HfO4Zr in #7, H interstitial adjacent to substitutional Y on the Hf site, polar orthorhombic phase, Hf and Zr in alternate (001) planes, charge +1, spin 1/2, about C1 symmetry, nucleus: Zr with 7 O at 2.06 to 2.24 Å, 2.16 Å from the atom with the most spin by r2SCAN on HSE06 geometries → quadrupole coupling eQVzz/h of ⁹¹Zr 30.7 MHz, net spin on the atom (in its Voronoi cell) -0.019 electrons
hydroxylated w-ZnO(0001) with a bridging OH coverage of 5.6 nm⁻², surface Zn atom (bonded to 3 O, and to I of the adsorbate; 1.2 Å below the adsorbate-free surface's top heavy atom; one of 2 alike) beside reacted SiH2I2 (split into SiH2 (on O) and 2 × I (on Zn)), 0.92 nm⁻² coverage by r2SCAN+rVV10 (remark: the slab has an unscreened polarization field; other products may be lower) → shortest bond length Zn-O 1.94 Å, longest bond length Zn-O 2.00 Å, bond length Zn-I (to the adsorbate) 2.62 Å
cleavage of the Ge–Ge bond in GeH2(GeH3)-GeH3 (Ge cluster model) by F⁻ in aqueous solution, no further explicit waters, etchant at 1 mol/L, direct path with no adduct by DLPNO-CCSD(T)/CBS//B3LYP-D4 plus ωB97M-V/SMD solvation (remark: this method missed its lab check; no saddle was found, so a constrained structure stands in for it; with so few waters the separated reactants lie too high, so the etchant seems too reactive) → Gibbs energy of the transition state relative to the separated reactants (Ge-F forms and Ge-Ge breaks, 25 °C) 63.7 kJ/mol
alpha-quartz O2Si, substitutional S on the O site adjacent to substitutional P on the Si site, ground-state configuration in each charge state by DD-r2SCAN (remark: the pair may not be bound; not checked against measurements) → relaxation volume (charge +2, Fermi level at the valence band top) -0.5 Å³, relaxation volume (charge +2, Fermi level at the conduction band bottom) 40.8 Å³
Ge, Si substitutional adjacent to an In substitutional, C_3v configuration in the -1 charge state, lattice constants fixed at measured values by DFT (PBEsol) → mean distance from Si to 3 Ge neighbours (for the defect's Si, 64-site cell, one k-point) 2.382 Å
porous low-k organosilicate glass (SiCOH) with two methyl groups per three Si atoms (simulated as Si27C18O45H54), reaction Si-O + CH3OH → Si-OCH3 + H-O of one molecule with one Si-O bond, molecular precursor state at one scissile bond of 1.64 Å, chosen for a low-energy TS, Si to be attacked linked to 3 O and 1 C, leaving-group O linked to 2 Si at 128° to that bond by r2SCAN+rVV10 (remark: the glass is a bond-switching model) → distance from the attacked Si to the leaving O 1.65 Å, distance from the attacked Si to the molecule's O 4.23 Å, distance from the molecule's O to the transferred H 0.97 Å, distance from the leaving O to the transferred H 4.10 Å
InGaZnO4 (amorphous, surface OH: 6.9 nm⁻²), band of the bend of OH bonded to Ga and In (the 4th highest in wavenumber of 5 such; one mode per cell) at the reacting site after the step O-SiH2(NEt2)* + H2O → O-SiH2(OH)* + HNEt2 (earlier: SiH2(NEt2)2 binds at O-H and loses NEt2 as HNEt2), computational cell 1.2 nm² in area by r2SCAN+rVV10 (remark: such values missed their lab check in r2SCAN+rVV10; one small patch, and a learned potential made the glass; the product may have lower forms) → harmonic wavenumber 817 cm-1, harmonic wavenumber with D in place of H 638 cm-1
Zn impurity at the Σ19 (331)/[1-10] symmetric tilt boundary of fcc Cu, solute coverage of 0.9 nm⁻² by RPBE (remark: the same calculation in r2SCAN missed its lab check) → segregation energy from its most stable site in bulk Cu (negative if bound) (most stable site) -0.06 eV
the reaction Ru(Me-amd)2(CO)2* → Ru(CH3NC(CH3)NCH2)(Me-amd)(CO)2* + H* on Ru(0001) precovered with 1.3 Me-amd per nm², 1.59 nm² cell, Me-amd: N,N'-dimethylacetamidinate by RPBE//rev-vdW-DF2 (remark: the search may have missed a lower arrangement of the layer; the clean surface was searched harder than the layer) → energy of the transition state less that on the clean surface, both relative to the gas 0.75 eV
reaction ScCp2Cl* → ScCp2* + Cl* on Al/Sc-terminated Al3Sc(111) precovered with 10.3 H per nm², slab area 2.03 × 10⁻¹⁴ cm² per cell by harmonic transition-state theory on rev-vdW-DF2 (remark: this method missed its lab check on clean surfaces' barriers; any barrier to entering the layer is left out; may be too fast, as any rise to the separated fragments isn't counted) → log10 of the reaction probability per collision from the gas (300 °C, if the layer doesn't block it) -0.9
HfO2 in Pca21, C on O's site next to N on O's site, charge -1, at a 4-fold site of O, C1 symmetry by HSE06 at r2SCAN's lattice → bond length C-N (at the defect) 1.607 Å
first intermediate in the aqueous cleavage of the Si-Si bond of Si(OH)3-SiH(SiH3)2 (a cluster model of silicon) by HF2⁻, 3 further explicit waters, etchant at 1 mol/L, associative path; at this point: adduct by B3LYP-D4/C-PCM → Si-Si distance (bond to the leaving group) 2.361 Å, Si-F distance (new bond) 1.765 Å, angle between the new bond and the bond to the leaving group 88 degrees
initially adsorbate-free Mo(110) slab with H added at an areal density of 21.5 nm⁻², recoil ejection of Mo from the surface, θ = 0° kick along the outward normal to Mo, anchored by 10 Mo-Mo and 4 Mo-H bonds, 1.17 Å below the highest atom, 0.84 nm² cell, 0 K by r2SCAN molecular dynamics (remark: this method missed its lab check on differences between elements' cohesive energies; it probably has to squeeze past another atom) → threshold recoil energy 9.87 eV, ratio of the threshold recoil energy to the frozen-atom removal energy 1.06
AlH(acac)* → AlH* + acac* over the Al-terminated NiAl(100) slab, acac: acetylacetonate by harmonic transition-state theory on r2SCAN+rVV10//rev-vdW-DF2 (remark: the same calculation in rev-vdW-DF2 missed its lab check on barriers) → log10 of the forward rate constant in s⁻¹ (200 °C) 3.1, log10 of the forward rate constant in s⁻¹ (300 °C) 4.9, log10 of the forward rate constant in s⁻¹ (400 °C) 6.2, log10 of the backward rate constant in s⁻¹ (300 °C, per site at unit coverages) 4.3
amorphous Ga2O3, O atom (neighbours Ga at 1.83 Å (which has 4 O), Ga at 1.87 Å (4 O), Ga at 1.91 Å (5 O); 3.2 Å from the defect) at an O vacancy (charge +2; the missing O was bonded to 3 Ga; nearest metals Ga at 1.8 Å, Ga at 2.1 Å, Ga at 2.4 Å, Ga at 2.8 Å and Ga at 3.3 Å) by r2SCAN meta-GGA (remark: such values missed their lab check; a learned potential made the glass; the structure isn't a minimum in HSE06; includes a lasting rearrangement of the glass; the sign means little, as η is near 1) → quadrupole coupling C_Q of ¹⁷O 3.96 MHz, field-gradient asymmetry η 0.90
abstraction reaction SiCl(CH3)3 + OH → SiCl(CH2)(CH3)2 + H2O in the gas phase by ωB97X-D3(BJ) → C-H distance (reacting bond in the first reactant) 1.10 Å, C-H Mayer bond order (reacting bond in the first reactant) 0.93, Hirshfeld charge on the C at the reaction site in the first reactant -0.24 e